First-principles data

We ran r2SCAN on Ag5SbO4S [P4/nmm] (on the lattice of Ag5SbO4Se) and found that its average distance from each atom to its closest neighbor is 2.165 angstrom and its ⟨d⟩ from the S site to its 4 NNs is 2.453 angstrom. We ran r2SCAN on Ga$_{5}$AlAs$_{2}$Sb$_{4}$ [#5] (on the lattice of Ga5AlP2Sb4) and found that its average distance from each atom to its closest neighbor is 2.502 angstrom and its ⟨d⟩ from the As site to its 4 NNs is 2.452 angstrom. When NF [#2] is calculated with rev-vdW-DF2, the average distance from each atom to its closest neighbor is 1.276 angstrom and the average distance from the F site to its first coordination shell is 1.441 angstrom. When TaSe2 [P-6m2] (+4.5% biaxial strain in the (0001) plane, other dimensions held) is calculated with r²SCAN+D3(BJ), the average distance from each atom to its closest neighbor is 2.636 angstrom, the shortest Se–X distance (X in the first shell) is 2.634 angstrom and the longest center-to-vertex distance in the Se coordination polyhedron is 2.638 angstrom. When PbCuPt2O6 [Cmmm] (on the lattice of PbPdPt2O6) is calculated with r2SCAN, the average distance from each atom to its closest neighbor is 2.052 angstrom and the ⟨d⟩ from the Cu site to its 4 NNs is 2.007 angstrom. When TiZn2Al5 [C2/m] (+2% biaxial strain in the (010) plane, other dimensions held) is calculated with r2SCAN, the average distance from each atom to its closest neighbor is 2.672 angstrom, the shortest Al–X distance (X in the first shell) is 2.592 angstrom and the longest center-to-vertex distance in the Al coordination polyhedron is 3.193 angstrom. When Sn$_{4}$Se$_{5}$ [#87] (+4.5% shear strain between [100] and [001]) is calculated with r2SCAN, the average distance from each atom to its closest neighbor is 2.806 angstrom, the shortest Sn–X distance (X in the first shell) is 2.800 angstrom and the longest center-to-vertex distance in the Sn coordination polyhedron is 3.007 angstrom. When Ca$_{3}$GeO [#74] (+2% uniaxial strain along [100], other dimensions held) is calculated with HSE06, the average distance from each atom to its closest neighbor is 2.528 angstrom, the shortest Ca–X distance (X in the first shell) is 2.369 angstrom and the longest center-to-vertex distance in the Ca coordination polyhedron is 2.390 angstrom. We ran r2SCAN on HgIn$_{4}$Sb$_{4}$Se [#160] (on the lattice of HgIn4Sb4S) and found that its average distance from each atom to its closest neighbor is 2.753 angstrom and its ⟨d⟩ from the Se site to its 4 NNs is 2.753 angstrom. When Pd$_{5}$Cu [#65] (+1.5% biaxial strain in the (001) plane, other dimensions held) is calculated with r2SCAN, the average distance from each atom to its closest neighbor is 2.727 angstrom, the shortest Cu–X distance (X in the first shell) is 2.733 angstrom and the longest center-to-vertex distance in the Cu coordination polyhedron is 2.750 angstrom. We ran r2SCAN on Mg7MnO8 [P4/mmm] (+1% uniaxial strain along [110], other dimensions held) and found that its average distance from each atom to its closest neighbor is 2.098 angstrom, its shortest O–X distance (X in the first shell) is 2.046 angstrom and its longest center-to-vertex distance in the O coordination polyhedron is 2.189 angstrom. When W2Co3Cu [R-3m] (on the lattice of Nb2Co3Cu) is calculated with r2SCAN, the average distance from each atom to its closest neighbor is 2.492 angstrom and the ⟨d⟩ from the W site to its 16 NNs is 2.819 angstrom.